Simulation summary

When a neutral Zn interstitial in Cd4ZnTe5 (space group I-4) (30-atom cell, from the pure elements) is calculated with MACE-MPA-0 (machine-learned potential), the formation energy E_f is 1.61 eV.
When a neutral Ir vacancy in Y2IrNi3 (space group R-3m) (24-atom cell, from the pure elements) is calculated with LAK (remark: doubtful: it includes the strain energy of another functional's geometry), the formation energy E_f is 3.15 eV.
We ran TM on a neutral vacant fluorine site (Va(F)) in perovskite KVF3 (40-atom cell, chemical potentials of the pure elements) (remark: not the ground state; doubtful: it includes the strain energy of another functional's geometry) and found that its formation energy E_f is 6.12 eV.
When a neutral vacant bismuth site (Va(Bi)) (site 1 of 2) in LaBi2AlO6 (space group R3) (30-atom cell, chemical potentials of the pure elements) is calculated with PBEsol, the formation energy E_f is 4.63 eV.